First-principles data

Calculations on Sn substituting for Al in B3 aluminum monophosphide (charge +1, defect conc. 1E20 cm-3, w/o free-carrier scattering) with HSE06 (partly with r2SCAN force constants) + T-matrix and Boltzmann transport (remark: the same calculation in r2SCAN missed its lab check on dopants that give free carriers) yield a mean phonon-defect scattering rate from the mass change alone (1 THz) of 0.49 ns⁻¹, a mean phonon-defect scattering rate from the mass change alone (1.5 THz) of 3.8 ns⁻¹, a mean phonon-defect scattering rate from the mass change alone (2 THz) of 27 ns⁻¹, a mean phonon-defect scattering rate from the mass change alone (3 THz) of 200 ns⁻¹, a mean phonon-defect scattering rate from the mass change alone (4 THz) of 70 ns⁻¹ and a mean phonon-defect scattering rate from the mass change alone (6 THz) of 55 ns⁻¹.

Calculations on Ta at an interstitial site in 3C-carborundum (space group No. 216) with DD-RSH-CAM (remark: a lower state may be missing; this method missed its lab check) yield a highest stable charge of 5 e and a lowest stable charge of 0.00 e.

Calculations on a regular Si-Si bond near the interface of SiO2 on Si(001) (model 2) (1.9 Å into the Si from interface 1, at a site bonded to 2 O + 2 Si) with TASK (remark: one site in one model; shallow levels aren't counted) yield a stable charge across the gap of Si of 0.00 e.

Calculations on a two-atom system of uncharged As and Pt in free space (lowest-energy electronic solution found, vs. two non-interacting atoms) with scalar-relativistic MP2 (remark: not checked against measurements; lacks spin-orbit coupling, which matters here) yield an interaction energy (1.8 Å apart) of -1.058 eV and an interaction energy (2 Å apart) of -3.532 eV.

Calculations on an isolated Mo adatom on Rh(100) with r2SCAN+rVV10 (remark: the program warned about an electronic state) yield a distance to the nearest Rh atom (at the easiest hop's saddle) of 2.20 Å, a height above the clean surface's outermost atom (at the easiest hop's saddle) of 1.66 Å, a Bader charge (at the easiest hop's saddle) of 0.70 e and a magnitude of its Hirshfeld spin moment (at the easiest hop's saddle) of 1.21 μB.

With PBEsol ΔSCF on r2SCAN+rVV10 geometries, we obtain for an O atom (in ClMoO2; bonded to Mo, and to Ga of the surface) of reacted MoO2Cl2 (split into ClMoO2 (on Ga and O) and Cl (on Zn)) on InGaZnO₄ (amorphous, bare surface) (θ = 0.86 nm⁻²) (remark: its lab check passed, but had no case like this; one small patch, and a learned potential made the glass; other products may be lower) a core-level O 1s binding energy (from the vacuum level of the adsorbate-free surface, calibrated to one measured line) of 538.01 eV and a core-level O 1s binding-energy shift (relative to the substrate's own line) of 1.92 eV.

Calculations on an ordered monolayer of the amine C4H11N (R-NH2 → RNH2*, R = butyl) on clean alpha-Al₂O₃ (0001) (surface density 2.56 molecules per nm², 1 in each cell) with optB88-vdW on rev-vdW-DF2 geometries (remark: not checked against measurements) yield a reaction energy per molecule (from the uncoated surface and the gas, negative if favourable) of -2.42 eV.

Calculations on Sc substituting for Si in β-trisilicon tetranitride with DD-RSH-CAM yield a distance from the Sc atom to its nearest neighbour, N (charge +1) of 1.94 Å, a displacement of the Sc atom from the lattice site (charge +1) of 0.12 Å, a distance from the Sc atom to its nearest neighbour, N (charge 0) of 1.96 Å, a displacement of the Sc atom from the lattice site (charge 0) of 0.13 Å, a distance from the Sc atom to its nearest neighbour, N (charge -1) of 1.97 Å and a displacement of the Sc atom from the lattice site (charge -1) of 0.13 Å.

With r2SCAN+rVV10//rev-vdW-DF2, we obtain for transfer of the cyclo-CCHCHCHCH ligand from the Mo adatom of Mo(cyclo-CCHCHCHCH)* to the Mo(110) surface (remark: the same calculation in rev-vdW-DF2 missed its lab check; the saddle has no imaginary mode on a rigid slab) an activation barrier from the adsorbed reactant of 0.12 eV.

Calculations on the recoil ejection of O from the surface of α-quartz SiO2(0001) with 9.7 geminal silanols per nm² (kick along the outward normal to the O atom, which has 2 O-Si bonds to the surface and lies 1.51 Å below the highest atom, 1.44 nm² cell at 0 K, one trajectory after a recoil of 12.93 eV) with r2SCAN molecular dynamics yield a kinetic energy of the O along the normal (at 58.15 fs) of 0.72 eV, a kinetic energy of the O along the normal (at 74.65 fs) of 0.65 eV and a kinetic energy of the O along the normal (at 92.65 fs) of 0.65 eV.

With r2SCAN+rVV10, we obtain for a freestanding (010)-oriented HfO₂ thin film 6 cation layers thick, cut from the ferroelectric orthorhombic Pca2_1 phase (biaxially strained by +1.5%, bare surfaces, polar axis [001]) (remark: not checked against measurements; it may have no barrier to the lower form; only metastable; the k-mesh can miss a band edge) an electron affinity (from the bulk band edge, mean of both faces) of 3.06 eV.

Calculations on wurtzite Al₀.₇₅Sc₀.₂₅N with oxygen substituted on 6.25% of anion sites and a compensating cation-vacancy concentration of 2.08% of cation sites ((0001) growth plane, -1% biaxial strain, disorder represented by a single quasi-random Al₃₅Sc₁₂N₄₅O₃ supercell) with r2SCAN+rVV10 (remark: not checked against measurements) yield a lattice constant a of 3.189 Å and a lattice constant c of 5.047 Å.

With r2SCAN with half a core hole, we obtain for an O atom (neighbours Ga at 1.77 Å (which has 4 O), Ga at 1.80 Å (5 O)) in amorphous Ga2O3 (defect-free, quenched sample 4, 1 eV broadening, energy scale calibrated to ZnO's measured peak) (remark: such values missed their lab check; a learned potential made the glass) an onset of the O K-edge absorption (where the cross-section reaches 0.25 Mb) of 532.13 eV, a centroid of the O K-edge absorption (over 528 to 548 eV) of 539.01 eV, a peak energy of the O K-edge absorption (1st of 2 peaks) of 534.2 eV and a peak energy of the O K-edge absorption (2nd of 2 peaks) of 539.3 eV.

With r2SCAN on r2SCAN+rVV10 geometries, we obtain for an F atom (in F5Mo; bonded to Mo, and to Ni of the surface) of reacted MoF6 (split into F4Mo (on Ni and Si) and 2 × F (on Si)) on bare (010) surface of NiSi (space group Pnma, b < a and b < c) (θ = 0.89 nm⁻²) (remark: the thin slab distorts; the surface is metastable, as it has a lower form; other products may be lower) a Bader charge of F (ground state) of -0.63 e, a Bader charge of F (with the core hole, counting its charge) of -0.02 e and an adsorbate's gain of Bader electrons with the core hole (which overstates the charge transfer) of 0.70.

With r2SCAN on HSE06 geometries, we obtain for Mg on a lattice site in elemental silicon-I (charge 0, spin 1, about C3v symmetry, nucleus: Mg with 4 Si at 2.49 to 2.61 Å, part of the defect, 2.58 Å from the atom with the most spin) (remark: rough, as it's sensitive to the k-mesh) a quadrupole coupling eQVzz/h of ²⁵Mg of -11.6 MHz.

With PBE0-D3(BJ)//ωB97X-D3(BJ), we obtain for the gas-phase dissociative electron attachment e⁻ + SiF3(dmae) → SiF2(dmae) + F⁻ (dmae: 2-dimethylaminoethoxo) (remark: not checked against measurements) a thermochemical threshold energy at 0 K of 3.34 eV.

Calculations on the reaction Si-N + HF → Si-F + H-N of one molecule with one Si-N bond in amorphous SiOCN with 11% H (modelled as Si40O40N18C10H14) (at one 1.73 Å bond picked for a low transition state, with the attacked Si bonded to 2 O, 1 N and 1 C, and the leaving N to 3 Si at angles of 107° and 135° to the bond) with rev-vdW-DF2 on r2SCAN+rVV10 geometries (remark: barely checked against measurements; the glass is a bond-switching model; probably about 0.2 eV too low, to judge by coupled cluster on molecules; the highest of 2 saddles; the attacked bond doesn't fully break) yield a transition-state energy (relative to the free gas and the empty glass) of 0.10 eV and an activation barrier (from the molecule's lowest state beside the bond) of 0.65 eV.

Calculations on the reaction O-H* + O-Zr(NMe2)3* → (O)2Zr(NMe2)2* + HNMe2 (later ligand exchange; following O-H* + Zr(NMe2)4 → O-Zr(NMe2)3* + HNMe2; the grafted Zr is bonded to two O of the surface) on hydroxylated monoclinic ZrO2(-111), with 4.5 bridging OH per nm² (1.33 nm² cell) with transition-state theory on r2SCAN+rVV10 (remark: this method missed its lab check on barriers; the products lie above the transition state) yield a log10 of the rate constant of crossing the barrier in s⁻¹ (100 °C) of -1.4, a log10 of the rate constant of crossing the barrier in s⁻¹ (200 °C) of 1.7, a log10 of the rate constant of crossing the barrier in s⁻¹ (300 °C) of 3.8 and a log10 of the rate constant of crossing the barrier in s⁻¹ (400 °C) of 5.2.

Calculations on an O atom (bonded to 1 Al at 1.85 Å and 2 Hf at 2.03 to 2.73 Å; 2.0 Å into the amorphous HfO2 from the electrode's outer plane) in a stack of a-HfO₂ between two Ti₃AlC(001) contacts with r2SCAN (remark: one small model of the interface; the stack's own moments are left out) yield a Bader charge of O (ground state) of -1.54 e and a gain of electrons on the atom with a core hole (in the bands within about 1 eV of the Fermi level) of -0.01.

With PBE0-D3(BJ) on r2SCAN+rVV10 geometries, we obtain for one H2O molecule in amorphous carbon-doped silicon oxide (SiCOH) with a methyl/Si molar ratio of one third (represented by Si₃₀C₁₀O₅₅H₃₀) (lowest-energy interstitial site of one cell, centre 2.31 Å from the nearest pristine host atom, shortest contact with the host H···O 1.99 Å) (remark: not checked against measurements; the glass is a bond-switching model) a solution energy (from the free gas, negative if bound) of -0.43 eV.

Calculations on gaseous Sn(acac) (name: (acetylacetonato)tin) with r2SCAN-D4//ωB97X-D3(BJ) (remark: not checked against measurements) yield a vertical ionization energy of 5.85 eV, an adiabatic ionization energy of 5.67 eV and a vertical electron affinity of 0.19 eV.

Calculations on gas-phase fragmentation of the TaOF₂⁻ anion to F⁻ and neutral TaOF with ωB97M-V//ωB97X-D3(BJ) (remark: not checked against measurements; spin-contaminated) yield a dissociation energy at 0 K of 5.15 eV.

Calculations on the recoil ejection of CuF from the surface of (111) surface of copper, initially bare, with 4.6 fluorine atoms added per square nanometer (kick along the outward normal to the group CuF as a whole with ligands that it shared with its neighbours, which has 9 Cu-Cu and 2 F-Cu bonds to the surface and whose Cu lies 1.45 Å below the highest atom, 0.66 nm² cell at 0 K) with r2SCAN molecular dynamics (remark: this method missed its lab check on differences between elements' cohesive energies; may be off, as the trajectory didn't conserve energy well; the threshold for a recoil of one of its atoms alone could be quite different) yield a threshold recoil energy of 5.11 eV and a ratio of the threshold recoil energy to the frozen-atom removal energy of 0.98.

Calculations on the reaction [C6H5N]H* + MoF6 → [C6H5N]MoF5* + HF at a full inhibitor layer of aniline (bound by aniline → C6H6N* + ½ H2; 4.5 per nm²) on bare TiN(100) (1.78 nm² cell, gas at 10 Pa) with transition-state theory on optB88-vdW//r2SCAN+rVV10 (remark: not checked against measurements; from a constrained structure, not a true saddle; the adsorbed precursor is ionized, so this holds only at about one per cell; the top may be a constrained point on the way into the layer; with estimated vibrations) yield a log10 of the net rate per site in s⁻¹, ignoring competing reactions (250 °C) of -6.6, a log10 of the net rate per site in s⁻¹, ignoring competing reactions (400 °C) of -5.0 and a log10 of the net rate per site in s⁻¹, ignoring competing reactions (550 °C) of -3.9.